Calculated properties

cubic BeZn$_3$Te$_4$ [P$\bar{4}$3m, No. 215] was studied in r2SCAN, where its formation enthalpy equals -0.53 eV per atom. Ni$_\text{Ag}$ in tetragonal CdAg$_2$SiS$_4$ [I$\bar{4}$2m, No. 121] was studied in the study of a defect (r²SCAN, along one configuration coordinate), where its full width at half maximum of the defect emission at 300 K equals 0.29 eV and its defect electron-phonon coupling strength (Huang-Rhys S) equals 7.5. hexagonal Pt$_4$PrB [P6/mmm, No. 191] was studied in r2SCAN, where its shear modulus μ equals 71 GPa and its Young's modulus E equals 190 GPa. Within r²SCAN+rVV10, orthorhombic PbSr$_2$O$_4$ [Pbam, No. 55] is found to have a shear modulus μ of 51 GPa and a Young's modulus E of 131 GPa.